Simulation summary

(1 1 0) CrRb3F7 surface (P4/mbm), top layer half a layer of Rb2F2, then Rb; r²SCAN+U; filled surface-state position with respect to the VB maximum 0.16 eV; lowest empty surface level below the bottom of the conduction band 0.14 eV; mean tensile surface stress (τ11 + τ22)/2 0.0 N/m
(1 0 0) Mg7CuO8 surface (P4/mmm), top layer CuMg3O4, then Mg4O4; DFT-r2SCAN; work function φ 3.82 eV
Li3NaSiO4 (I41/a), vacant Si site; r²SCAN with HSE06 band edges (remark: further charges may be stable); unpaired electron count at charge +3 1; unpaired electron count at charge +2 0.00; unpaired electron count at charge +1 1; unpaired electron count at charge 0 0.00; unpaired electron count at charge -1 1; unpaired electron count at charge -2 0.00
Y2Te3 (R-3m), I replacing Te, site 6c at 0 0 0.22, in the growth that favours it most; r²SCAN+rVV10 with HSE06 band edges (remark: further charges may be stable); defect formation enthalpy with the Fermi energy at midgap 0.26 eV
AuBiS2 (Pm); r²SCAN+rVV10; dNN(Au–S) 2.33 angstrom; dNN(Bi–S) 2.60 angstrom
TiN (Fm-3m), Co migration by the vacancy mechanism, rock-salt, on Ti's site, paired with a vacancy of Ti; DFT-r2SCAN (remark: The lowest form has the vacancy as far from the guest as the definition allows, so they may repel, and be kept together only by the definition); energy barrier for three-dimensional migration 3.11 eV; maximum saddle-point energy of jumps in which the solute moves 1.50 eV
(0 0 1) MoCaO3 surface (P21/c), top layer 2 O, then Ca, from the bulk band edges; DFT-HSE06; CBM depth below vacuum 3.33 eV
GeAsS (Pnna); r²SCAN+rVV10 with HSE06 band edges; n-type pinning energy below the conduction band minimum 0.22 eV
(01-11) Sn2MnSr3O9 surface (P-3m1), top layer MnSn2O6, then Sr3O3, from the bulk band edges; DFT-HSE06; CBM depth below vacuum 3.93 eV
Ag2GeTeS2 (Imm2), Sb replacing Ge; r²SCAN+rVV10 with HSE06 band edges; unpaired electron count at charge +1 0.00; unpaired electron count at charge 0 1; unpaired electron count at charge -1 0.00
ZnYPO (R-3m), vacant Zn site; r²SCAN with HSE06 band edges; E(0/-1) - E_VBM 0.02 eV; E_CBM - E(0/-1) 2.02 eV; E(-1/-2) - E_VBM 0.09 eV; E_CBM - E(-1/-2) 1.95 eV
ZnSr2P2 (Cmc21), Zn on the Sr site, site 4a at 0 0.03 0, in the growth that favours it most; r²SCAN+rVV10 with HSE06 band edges; defect formation enthalpy with the Fermi energy at midgap 1.26 eV
MgAs4 (P41212), Mg vacancy; r²SCAN with HSE06 band edges (remark: further charges may be stable); unpaired electron count at charge 0 0.00; unpaired electron count at charge -1 1; unpaired electron count at charge -2 0.00
chalcopyrite BeSiN2, vacant Be site; DFT-HSE06; E(-1/-2) - E_VBM 2.28 eV; E_CBM - E(-1/-2) 2.59 eV
strontianite (SrCO3) (Pnma); DFT-r2SCAN; dNN(C–O) 1.29 angstrom; dNN(Sr–O) 2.57 angstrom
WS2 (P-6m2), W on S's site, site 2h at 1/3 2/3 0.08, in the growth that favours it most; r²SCAN+rVV10 with HSE06 band edges (remark: further charges may be stable); defect formation enthalpy with the Fermi energy at midgap 5.03 eV
La21Mn8Sn7C12 (Fm-3m), (100) surface, ending in La5Sn5 over 2 C and, on the other side, ending in 2 C over 4 La; DFT-r2SCAN; average surface energy 0.91 J m-2; azimuthally averaged mean surface stress (tensile > 0) 0.6 N/m
CdP2 (Pna21), S on P's site, site 4a at 0.01 0.73 0.15; r²SCAN with HSE06 band edges; E(+1/0) - E_VBM 1.41 eV; E_CBM - E(+1/0) 0.70 eV; E(0/-1) - E_VBM 1.48 eV; E_CBM - E(0/-1) 0.63 eV
(0 0 1) Sr2BN2F surface (Pnma), top layer Sr, then N; DFT-r2SCAN; outward shift δz of outer Sr atoms with respect to mid-slab -0.20 angstrom
(1 0 0) Te2SO7 surface (Pmn21), top layer O, then Te, from the bulk band edges; r²SCAN+rVV10; ionization potential 7.12 eV
θ-Al2O3 (C2/m), Hf on Al's site next to interstitial H; DFT-HSE06; net spin magnetic moment ms at defect charge +2 0 μB; net spin magnetic moment ms at defect charge 0 0 μB; net spin magnetic moment ms at defect charge -1 1 μB; net spin magnetic moment ms at defect charge -2 0 μB
AgZnAsO4 (I-4), F on O's site; r²SCAN with HSE06 band edges; emission linewidth at 300 K for hole capture by the -1 charge state 0.44 eV
ordered GeSe0.5S0.5 (P21/m), N replacing S; r²SCAN+rVV10 with HSE06 band edges (remark: further charges may be stable); E(0/-1) - E_VBM 0.24 eV; E_CBM - E(0/-1) 1.30 eV
(0 0 1) MnSr3N4 surface (P1), top layer half a layer of Sr, then Sr and Sr and, on the other side, top layer half a layer of Sr, then SrN; DFT-r2SCAN; average surface energy 0.87 J m-2; azimuthally averaged mean surface stress (tensile > 0) 0.6 N/m
(1 1 -1) RhY2SrO6 surface (P21/c), top layer O, then Y2O and O; DFT-r2SCAN; surface energy 0.98 J m-2
ordered Zr0.5Ti0.5O2 (P2/c), Ti interstitial; r²SCAN with HSE06 band edges (remark: further charges may be stable); ZPL position for hole capture by a center of charge +3 3.21 eV; structural relaxation energy after a defect of charge +3 captures a hole 0.78 eV; ⟨ħω⟩ (h⁺ capture, initial q = +3) 74 meV; Huang–Rhys factor (lower bound) for hole capture in the +3 charge state 10.6; classical barrier for nonradiative hole capture in charge state +3 1.90 eV; PL peak position for radiative hole capture by the +3 charge state 2.43 eV
SnCo (P6/mmm), dilute Si dopant; DFT-r2SCAN (remark: it replaces Sn; with a chemical potential of 0.0 eV for the replaced atom); solution enthalpy referenced to the pure solute element -0.20 eV
(1 0 0) ZnSrSbF surface (P4/nmm), top layer ZnSrSbF, then ZnSrSbF, from the bulk band edges; DFT-r2SCAN; ionization potential 3.38 eV
(0 0 1) NbP2 surface (C2/m), top layer P, then P; DFT-r2SCAN; work function φ 5.02 eV
WZ AlAs, Se replacing As, in the growth that favours it most; r²SCAN with HSE06 band edges (remark: further charges may be stable); formation energy at the VBM for charge state +1 -0.86 eV; formation energy at the VBM for charge state -1 3.68 eV
Nb4WMo3 (P4/mmm), (001) surface, ending in Nb over Mo, Nb, Mo, Nb and W; DFT-r2SCAN; work function φ 3.79 eV
SrSnTeO6 (P312), O vacancy; r²SCAN with HSE06 band edges (remark: further charges may be stable); E(+2/+1) - E_VBM 1.94 eV; E_CBM - E(+2/+1) 2.65 eV; E(+1/0) - E_VBM 2.35 eV; E_CBM - E(+1/0) 2.24 eV